First-principles data

Formula	Space group	Method	Enthalpy of formation [eV atom⁻¹]
Hg3Tl2Te4	C2/c, no. 15	r2SCAN, corrected for spin-orbit coupling	-0.24